DFT results

Calculations on C$_{15}$H$_{18}$ClNO [P2$_{1}$, #4] with r2SCAN+rVV10 yield a volume of 9 Å^3/atom.
With r2SCAN+rVV10 shifted to the HSE06 gap, we obtain for Li$_{2}$CsAs [Pmmn, #59] a RI (long-wavelength limit) of 2.41, a high-frequency dielectric constant ε$_{∞}$ of 5.80, a refractive index at 589 nm of 2.86, a long-wavelength Δn of 0.132, a Δn(589 nm) of 0.362 and an optical absorption edge at 1 μm⁻¹ (direct transitions only) of 2.01 eV.
With r2SCAN+U, we obtain for MgZn6V12O24 [P1] a minimum Zn–O interatomic distance of 1.85 Å, a minimum Mg–O interatomic distance of 1.86 Å and a minimum V–O interatomic distance of 1.97 Å.
With r2SCAN meta-GGA, we obtain for YbO$_{3}$H$_{3}$ [R$\bar{3}$, #148] an average QTAIM atomic volume of Yb of 12.5 Å³, an average QTAIM atomic volume of O of 16.6 Å³ and an average QTAIM atomic volume of H of 1.8 Å³.
With r2SCAN meta-GGA, we obtain for CuCmOTe [P4/nmm, #129] a distance to the convex hull of 26 meV atom⁻¹, a cohesive energy of 5.11 eV atom⁻¹, a density of 9.75 g/cc, a net magnetic moment of 0.00 μB per formula unit and a formation energy with SOC of -1.888 eV atom⁻¹.
With r2SCAN+U, we obtain for Ti$_{3}$Mn$_{5}$Ca$_{8}$O$_{23}$ [Pmm2, #25] a computed energy gap of 0.0 eV.
Calculations on MnFe [C2/m] with r2SCAN meta-GGA yield a bare plasma frequency ω$_{pl}$ of 3.01 eV, a root-mean-square Fermi velocity of 2.70 ×10⁵ m/s, a ρλ of 16.8 ×10⁻¹⁶ Ω m², a minimum plasma energy ħω_p of 2.63 eV, an ω$_{p}$,max of 3.20 eV and a product of bulk resistivity and mean free path (ρ$_{0λ}$) along the optimal axis of 14.5 ×10⁻¹⁶ Ω m².
With r2SCAN meta-GGA, we obtain for AlCrV$_{6}$ [Pm$\bar{3}$, #200] a magnetization M of 0.0 μB per atom.
Calculations on PuCeH$_{2}$Cl$_{4}$ [P$\bar{6}$m2, #187] with r2SCAN+rVV10 yield an abs(m$_{spin}$) on Ce (SOC) of 0.90 Bohr magnetons and an abs(m$_{spin}$) on Pu (SOC) of 4.13 Bohr magnetons.
Calculations on Rb2NpCl8 [P-1] with r2SCAN+rVV10 yield an abs(m$_{spin}$) on Np (SOC) of 2.70 Bohr magnetons and a net spin moment with SOC of 2.87 μB per formula unit.
Calculations on Ti$_{2}$ULi$_{6}$N$_{6}$ [P$\bar{3}$1m, #162] with r2SCAN meta-GGA yield a formation energy from the elements of -1.2 eV atom⁻¹.
Calculations on OsCoPbO$_{6}$ [P312, #149] with r2SCAN+U yield a volume of 13 Å^3/atom.